r²SCAN run on trigonal V10Ga6N [P-31m, no. 162] finished: magnetisation μ0M = 0.019 T, degree of spin polarisation at the Fermi energy = -2 %
r²SCAN run on trigonal La2Co4GaAl [P-3m1, no. 164] finished: closest Co–Al contact distance = 2.43 Å, closest Co–Ga contact distance = 2.43 Å, closest La–Co contact distance = 2.74 Å